First-principles data

r²SCAN gives the 14 O atoms (those within 4 Å of the defect) at an O vacancy holding one H (charge +1; as H on metal; the missing O was bonded to 1 Ga and 3 Zn; nearest metals Ga at 1.8 Å, Zn at 1.9 Å, Zn at 2.9 Å, Zn at 3.1 Å and Ga at 3.3 Å) in a-InGaZnO₄ (cooling rate 3 K/ps) (remark: not checked against measurements; a learned potential made the glass; includes a lasting rearrangement of the glass; without the cell's charged background, about 0.2 eV higher per unit of positive charge) an initial-state ⟨E_B(defect) − E_B(no defect)⟩ for the O 1s level of the same atoms of 0.07 eV. HSE06-D3(BJ)//r2SCAN+rVV10 gives the reaction O-H* + Hf(NMe2)4 → O-Hf(NMe2)3* + HNMe2 (Hf(NMe2)4 = tetrakis(dimethylamido)hafnium) at a full inhibitor layer of trimethoxy(propyl)silane (bound by Si(nPr)(OMe)3 + H* → SiC5H13O2* + CH4O; 2.8 per nm²) on OH-terminated amorphous SiO₂ (4.1 OH nm⁻²) (surface cell area 1.45 nm²) (remark: not checked against measurements; from a constrained structure, not a true saddle; one patch of a glass that a learned potential made; the slab has a lower form) an apparent barrier (transition state vs. separated reactants) of 1.92 eV and an activation energy E_a referenced to the adsorbed state of 2.64 eV.